crystal; symmetry; case; theory; result
In5GaP3Sb3; P3m1; Bi substituting for Sb (site 1 of 3), 1 in 9; r2SCAN meta-GGA; "lattice constant a 4.356 Å; lattice constant c 21.50 Å; mean distance from the doped site to its 4 nearest neighbours 2.839 Å; change in volume per atom 0.486 %"
rhombohedral CaMgTi₂O₆; R3; neutral calcium-site vacancy, supercell size: 40 atoms; SCAN; "net spin moment of the cell 2 μB; largest spin moment on one atom 0.494 μB"
hexagonal TaCo₆Ge₆ (10-11) surface; P6/mmm; 3.7 Å thick film; r2SCAN meta-GGA; density of states within about 0.2 eV of the Fermi level 0.750 states/eV per atom
monoclinic ordered PbS₀.₄Se₀.₂Te₀.₄ (010) surface; C2/m; 6.5 Å thick film; DFT-LDA; ionization potential 4.5 eV
trigonal V₄Cr₂Mn₃ (0001) surface; P-3m1; 14.9 Å thick film; GGA-PBEsol; surface energy 3.8 J/m2
hexagonal PdNiGe; P-62m; -; GGA-PBEsol; computed band gap 0.0 eV
rhombohedral Ag₃Mn₃VSe₈; R-3m; neutral vanadium self-interstitial, supercell size: 30 atoms; r2SCAN meta-GGA; largest shift of a host atom 0.165 Å
orthorhombic BaCo₂Ga₅; Immm; -; N12; density of states within about 0.2 eV of the Fermi level 0.564 states/eV per atom